A surface F atom (bonded to Hf; level with the surface's top heavy atom) of amorphous HfO2 surface with F at an areal density of 6.7 atoms/nm² was studied in HSE06 ΔSCF on r2SCAN+rVV10 geometries (remark: its lab check passed, but had no case like this; one small patch, and a learned potential made the glass; the surface is metastable, as it has a lower form), where its core-level F 1s binding energy (from the vacuum level, calibrated to one measured line) equals 690.52 eV.